Simulation summary

- Zn/Zr co-doped rocksalt AlN with 16.7% Zn and 16.7% Zr on the cation sites, stress-free, one quasi-random Al32Zn8Zr8N48 cell: HSE06 on r2SCAN+rVV10 geometries (remark: not checked against measurements) highest filled level relative to the wurtzite phase's (aligned at the anions) 0.16 eV, lowest empty level relative to the wurtzite phase's (aligned at the anions) -0.36 eV
- 4H-silicon carbide (P6$_{3}$mc), O incorporated on the C sublattice (OC), 4H polytype, charge 0, on the C site with 4 Si at 1.89 Å, atom: Si with 1 O at 1.68 Å and 3 C at 1.84 to 1.91 Å, 1.7 Å from the defect: HSE06 ΔSCF on r2SCAN geometries (remark: such values missed their lab check; the frozen core may make Si's shifts 10 to 20% too large) core-level Si 2p binding-energy shift (relative to the same site in the perfect crystal) 0.65 eV, core-level Si 2p binding-energy shift (relative to the mean over Si's sites in the perfect crystal) 0.67 eV
- pristine (100) surface of TiN, reaction APTES → C9H22NO3Si* + H* (by C-H scission, with the H going to the surface's N; APTES = (3-aminopropyl)triethoxysilane), 1.16 nm² cell: r2SCAN+rVV10 (remark: not checked against measurements) reaction energy (from the separated reactants to the adsorbed products) -2.05 eV
- solid Y(C5H5)3, molecules joined by long bonds, space group P21/c, 8 formula units per primitive cell, hypothetical packing copied from the Ho analogue: r2SCAN+rVV10//rev-vdW-DF2 (remark: the same calculation in rev-vdW-DF2 missed its lab check on differences between like compounds) static sublimation energy (no vibrations) 136.6 kJ/mol, sublimation enthalpy at 298 K (estimated as the static energy minus 2RT) 131.7 kJ/mol
- Ta((CH3)3CN)(N(CH3)2)(NH2) adsorbed on N-terminated ε-TaN(10-11): rev-vdW-DF2 shortest bond from adsorbate Ta to surface N 2.18 Å, shortest bond from adsorbate Ta to surface Ta 2.80 Å, shortest bond from adsorbate N to surface Ta 2.05 Å, longest C-C bond length within the adsorbate 1.54 Å, longest Ta-N bond length within the adsorbate 2.19 Å, longest C-N bond length within the adsorbate 1.49 Å
- [AlMe2Cl]2 adsorbed on α-cristobalite SiO2(101) with 4.9 single silanols per nm², coverage 0.61 per nm², intact: HSE06-D3//r2SCAN+rVV10 (remark: the same calculation in r2SCAN+rVV10 missed its lab check; partly dissociated, with a bond stretched by over 18%) adsorption energy (negative if bound) -1.06 eV
- bilayer of WSSe (S-W-Se from the bottom) on MoSe2 midway between AbA BcB and AbA CaC stacking, sites lettered from the bottom, anions in capitals, strained to a common lattice: rev-vdW-DF2 in Quantum ESPRESSO on VASP's geometries (remark: not checked against measurements; sensitive to the choice of valence shells) energy relative to AbA BcB stacking 17.80 meV per unit cell
- orthorhombic Pca2_1 ZrO$_{2}$ with Gd and Ge on 6.25% and 3.12% of the cation sites and compensating V_O on 1.56% of the O sites, stress-free, one quasi-random Zr29Gd2GeO63 cell, single domain, axis 1 the long one and 3 along the polarization as counted from fluorite: DFT (LDA) (remark: not checked against measurements) elastic constant C11 342 GPa, elastic constant C22 388 GPa, elastic constant C33 378 GPa, elastic constant C23 134 GPa, elastic constant C13 120 GPa, elastic constant C12 149 GPa
- an extra Al atom in amorphous Zr2Al2O7, charge +3, mean over cells' lowest sites: DFT (r2SCAN) (remark: this method missed its lab check; a learned potential made the glass) distance from Al to its nearest atom 1.77 Å
- underdense amorphous InGaZnO$_{4}$ of density 4.75 g/cm³, O atom (bonded to 3 In; to 3 In and 1 Zn without the defect; 2.48 Å from the defect) at an O vacancy (charge +2; the missing O was bonded to 2 In and 1 Zn; nearest metals In at 2.2 Å, Zn at 2.3 Å, In at 2.4 Å, Ga at 3.2 Å and In at 3.5 Å): DFT (r2SCAN) (remark: not checked against measurements; a learned potential made the glass; includes a lasting rearrangement of the glass; without the cell's charged background, about 0.2 eV higher per unit of positive charge; with the core hole its sign may differ) initial-state O 1s binding-energy shift (relative to its element's mean in the defect-free film) 0.62 eV, initial-state O 1s binding-energy shift (relative to the same atom without the defect) 0.52 eV
- Ti–Te pair (neutral atoms, isolated), lowest electronic state found, relative to the separate atoms: scalar-relativistic PBE0 (remark: not checked against measurements) interaction energy (0.6 Å apart) 1059.6 eV, interaction energy (0.7 Å apart) 620.1 eV, interaction energy (0.8 Å apart) 389.0 eV, interaction energy (0.9 Å apart) 256.8 eV, interaction energy (1 Å apart) 173.2 eV, interaction energy (1.1 Å apart) 116.7 eV
- Be–Hg pair (neutral atoms, isolated), lowest electronic state found, relative to the separate atoms: scalar-relativistic Hartree-Fock (remark: not checked against measurements) interaction energy (1.6 Å apart) 5.324 eV, interaction energy (1.8 Å apart) 2.865 eV, interaction energy (2 Å apart) 1.465 eV, interaction energy (2.2 Å apart) 0.793 eV, interaction energy (2.4 Å apart) 0.485 eV, interaction energy (2.6 Å apart) 0.338 eV
- gas-phase SiH$_{4}$ activation by Rh(acac) leading to the oxidative addition product RhH(SiH$_{3}$)(acac), acac: acetylacetonate: CCSD(T)//ωB97X-D3(BJ) (remark: the same calculation in ωB97M-V missed its lab check on transition metals' reaction enthalpies; a ground state's spin is unsure; the bond is only partly broken in the product) reaction enthalpy at 298 K -228.8 kJ/mol
- the gas-phase dissociative ionization e⁻ + n-C6H14 → CH3CH2CH2CH2CH2 + CH3⁺ + 2 e⁻, parent molecule: hexane: r2SCAN-D4//ωB97X-D3(BJ) thermochemical threshold energy at 0 K 13.56 eV
- bare Al(111), Mo atom (in Cl2MoO; bonded to O and 2 Cl, and to 3 Al of the surface) of the adsorbed product of the step MoO2Cl2 → MoOCl2* + O*, coverage 0.91 per nm²: r2SCAN ΔSCF on r2SCAN+rVV10 geometries (remark: its lab check passed, but had no case like this; its calibration, in a metal, may not carry over; the product may have lower forms; about the mean of a spin-split line; less sure for a transition metal in a compound) core-level Mo 3d5/2 binding energy (from the Fermi level, calibrated to one measured line) 228.37 eV
- S in place of one Pd atom 1.9 Å below the Pd(100) surface, S relaxes off the site: rev-vdW-DF2 height of S above the clean surface's top atoms -0.76 Å, displacement of S from the lattice site 1.17 Å, distance from S to the nearest Pd 2.26 Å, Bader charge of S -0.10 e, largest displacement of a host atom 0.17 Å
- gas-phase reaction Al(N(CH3)2)2(CH3O) → Al(N(CH3)2)(CH3N)(CH3O) + CH3: a collision-limit estimate on PBE0-D3(BJ) with Lindemann falloff (remark: not checked against measurements) log10 of an upper bound on the rate constant in s⁻¹ (300 °C, in 100 Pa of N2) -12.5
- a-HfO$_{2}$ (6.7 OH/nm²), reaction O-H* + HfCl4 → O-HfCl3* + HCl at a full inhibitor layer of butylamine (bound by BuNH2 + OH* → C4H10N* + H2O; 4.2 per nm²), less one molecule per cell,, 1.19 nm² cell: rev-vdW-DF2//r2SCAN+rVV10 (remark: not checked against measurements; one patch of a glass that a learned potential made; the separated products may be too high) reaction energy (from the separated reactants to the separated products) -0.83 eV
- Mg/V co-doped rocksalt AlN with 33.3% Mg and 16.7% V on the cation sites, stress-free, one quasi-random Al24Mg16V8N48 cell: r2SCAN+rVV10 (remark: this method missed its lab check) energy relative to the wurtzite phase 46.1 meV per formula unit
- α-Al2O3 (R-3c), Fe on Al's site, charge -2, spin 3/2, about C3 symmetry, nucleus: Al with 6 O at 1.89 to 1.93 Å, 2.77 Å from the atom with the most spin: PBEsol on HSE06 geometries (remark: the isotropic part lacks core polarization) isotropic ²⁷Al hyperfine coupling a -0.96 MHz, axial ²⁷Al hyperfine coupling b (A∥ = a + 2b) 0.91 MHz
- CHCHC(O)CHC* + O* -> CCHC(O)CHC* + OH* on Ru (0001): r2SCAN+rVV10//rev-vdW-DF2 (remark: not checked against measurements) reaction energy (each species adsorbed separately) 0.50 eV
- bare Si(100), with buckled dimers (p(2×2)), band of the twist of CH2 bonded to C and N (mixed with the wag of CH2 bonded to C and N; 4 modes per cell) at the reacting site after the step Hf(NEtMe)4 → Hf(NEtMe)3* + NEtMe*, 1.2 nm² cell: DFT (PBEsol) (remark: not checked against measurements; the product may have lower forms; rough, from few k-points) infrared intensity (per cell, summed over both in-plane directions) 66 km/mol
- amorphous Ga-Zn-O with Ga:Zn = 2:1, O atom (bonded to 2 Ga and 1 Zn; 3.30 Å from the defect) at interstitial H (charge +1; as a hydroxyl; nearest metals Ga at 2.4 Å, Zn at 2.5 Å, Ga at 2.7 Å, Ga at 2.8 Å and Zn at 2.8 Å): LAK on r2SCAN geometries (remark: such values missed their lab check; a learned potential made the glass) quadrupole coupling C_Q of ¹⁷O 5.56 MHz
- gaseous As(NH2)2⁺, singlet, cation of: diamidoarsenic: ωB97X-D3(BJ) As-N distance (center to ligand) 1.739 Å, N-As-N angle 101 degrees